First-principles data

germanium(111) (16.4 Å film, hydrogen-capped) was studied in PBE+SOC (remark: doubtful: it includes the strain energy of another functional's geometry), where its surface energy referenced to the bulk and molecular H2 equals 0.307 J m-2.
Within r2SCAN meta-GGA, ordered Si0.5Ge0.5(11-20) [No. 156] (6.0 Å film, hydrogen-capped) is found to have a surface energy referenced to the bulk and molecular H2 of 0.215 J m-2.
wurtzite silicon carbide(10-10) (5.4 Å film, hydrogen-capped) was studied in PBEsol+D3(BJ) (remark: doubtful: it includes the strain energy of another functional's geometry), where its surface energy referenced to the bulk and molecular H2 equals 0.313 J m-2.
The (111) facet of diamond (carbon) (12.3 Å film, hydrogen-capped) was studied in r2SCAN+D4 (remark: doubtful: it includes the strain energy of another functional's geometry), where its surface energy referenced to the bulk and molecular H2 equals -0.797 J m-2.